clean Pt(111), tricarbonyl(trimethylenemethane)ruthenium adsorbed on a full inhibitor layer of aniline (bound by aniline → aniline*; 1.8 per nm²), less one molecule per cell,, surface cell area 1.67 nm² by r2SCAN+rVV10 -> shortest distance from the molecule's Ru to the surface's Pt 2.57 angstrom, shortest distance from the molecule's C to the surface's Pt 1.99 angstrom, vertical distance of the precursor's Ru above the undisturbed layer's highest heavy atom -0.8 angstrom, net charge of the adsorbed molecule by Bader charge analysis -0.30 e